Calculations on titanium [P63/mmc, hexagonal] (pure shear stress on the (0001) plane in the [2-1-10] direction) with r2SCAN (remark: in r2SCAN the structure is unstable, or nearly so, even before it's strained) yield a shortest Ti-Ti distance (among the unstrained crystal's neighbours, at the highest stress) of 2.71 Å and a longest Ti-Ti distance (among the unstrained crystal's neighbours, at the highest stress) of 3.12 Å.